DFT results

Q: What does optB88-vdW//rev-vdW-DF2 give for Ru(OH) on the mixed aluminum/ruthenium-terminated RuAl (110) surface (remark: the same calculation in rev-vdW-DF2 missed its lab check)?
A: The E_form (ref. Ru(s), H2O(g), H2(g)) is 0.58 eV.

Task: estimate the rev-vdW-DF2 result for CH3O adsorbed on the Rh(111) surface precovered with 11.9 × 10^14 O atoms/cm² (slab area 1.01 × 10⁻¹⁴ cm² per cell) (remark: this method missed its lab check on clean surfaces).
Answer: E_form (ref. CH4(g), H2O(g), H2(g)) 1.65 eV and weakening of adsorption relative to the clean surface (positive if weaker) 0.82 eV

Q: What does HISS give for H at an interstitial site near the interface between (1-100)-oriented 4H-SiC and its SiO2 overlayer (5.6 Å deep in a-SiO2 from interface 2, 1 O bonded in charge state +1, 1 O bonded in charge state -1, EF = VBM of 4H-SiC, H2-molecule chemical potential) (remark: one site in one model; not checked against measurements)?
A: The defect formation energy in charge state +1 is -0.95 eV.

Q: What does RPBE//rev-vdW-DF2 give for C2H5/Ir(111) with 1.9 EtCp nm⁻² preadsorbed (slab area 1.61 × 10⁻¹⁴ cm² per cell) (remark: the same calculation in rev-vdW-DF2 missed its lab check on clean surfaces)?
A: The reaction energy of formation from gaseous CH4 and gaseous H2 is 1.53 eV.